Simulation summary

Formula, Symmetry, System, Theory, Surface energy [J/m²]
KNaSbOF5, "P42_12, no. 90", (110) face, r2SCAN, 0.25